Simulation summary

When tetragonal Cl10Cs4Mg3 (I4/mmm, no. 139) is calculated with r2SCAN+rVV10, the E_form is -2.34 eV atom⁻¹.
When monoclinic HfN6Ta3 (P2_1/m, no. 11) is calculated with r2SCAN meta-GGA, the cell volume per atom is 10.9 A^3/atom.
We ran HSE06 hybrid DFT on orthorhombic InLaO4Sr (Pmc2_1, no. 26) and found that its calculated smallest direct gap is 4.07 eV and its calculated band-gap energy (incl. SOC) is 3.96 eV.
When inverse trirutile Cr2O6Te is calculated with r2SCAN+U, the density ρ is 5.79 g/cm3 and the formation energy ΔEcp relative to the most competing phases is -124 meV atom⁻¹.
When tetragonal Ba3Hf2O7 (I4/mmm, no. 139) is calculated with HSE06 (on a learned potential's structures, which DFT didn't relax again where its forces were small, with any size correction from that potential's own relaxations, and in HSE06's lattice), the Em (Cu_i, lowest-barrier path, HSE06) is 0.455 eV.
We ran G0W0@r2SCAN, before the exciton on orthorhombic ordered Mg0.5Zn0.5Se (Pmn2_1, no. 31) and found that its one-shot GW bandgap before subtracting the exciton binding energy is 3.54 eV.
We ran r2SCAN meta-GGA on Y4TiN4 (I4/m) and found that its cell volume per atom is 15.2 A^3/atom.
We ran r2SCAN+rVV10 on trigonal As2Gd3Te (P-3m1, no. 164) and found that its cell volume per atom is 26.6 A^3/atom.